[a learned potential] Pd2PtH2 (space group Immm, #71): height above the crystal of the lowest other structure that a search finds, as a learned potential, and not DFT, relaxes both = -61 meV per atom